First-principles data

harmonic transition-state theory on optB88-vdW//rev-vdW-DF2 gives the reaction HCOOH* → COOH* + H* on Rh(111) precovered with 6.0 CO per nm² (1.01 nm² cell) (remark: the same calculation in rev-vdW-DF2 missed its lab check on clean surfaces' barriers; any barrier to entering the layer is left out) a log10 of the reactive sticking coefficient at 300 °C, neglecting site blocking by the layer of -0.5.